{"formula": "ordered Zr₂In₀.₅Al₀.₅", "sg": "P-6m2", "xc": "HSE12", "theoretical band gap [eV]": 0.00}
{"formula": "MgCd₂S₂Te", "sg": "P3m1", "case": "biaxially strained by +3% in the (0001) plane", "xc": "DSH", "theoretical band gap [eV]": 1.65}
{"formula": "Sr₂Cr₂OSe₂F₂", "sg": "I4/mmm", "case": "at a pressure of 12 GPa", "xc": "HSE06", "remark": "doubtful", "theoretical band gap [eV]": 0.60}
{"formula": "Cs₂AuBr", "sg": "P4/mmm", "xc": "DD-RSH-CAM", "theoretical band gap [eV]": 3.16}
{"formula": "Ag₂CuAl₉", "sg": "P-3m1", "xc": "HSE06", "theoretical band gap [eV]": 0.00}
{"formula": "Rb₂YScSe₄", "sg": "P2/m", "xc": "MS2", "theoretical band gap [eV]": 2.00}
{"formula": "Ag2AlBS4", "sg": "I-4", "case": "+1.5% biaxial strain in the (001) plane", "xc": "r2SCAN", "theoretical band gap [eV]": 2.52}
{"formula": "MnCoNiZn", "sg": "F-43m", "xc": "r2SCAN+rVV10", "theoretical band gap [eV]": 0.00}